DFT results

formula & space group & method & minimum optical phonon frequency at q = 0 [cm-1] & maximum zone-center phonon frequency with LO-TO splitting [cm-1] \\
\hline
Li2SiF6 & P321 & r²SCAN+rVV10 & 97 & 852 \\
Ba2BiI & R-3m & r²SCAN+rVV10 & 57 & 119 \\
potassium hexafluorozirconate & C2/c, no. 15 & r²SCAN+rVV10 & 64 & 571 \\
Ba$_2$BiBr & R-3m, no. 166 & r²SCAN+rVV10 & 68 & 124 \\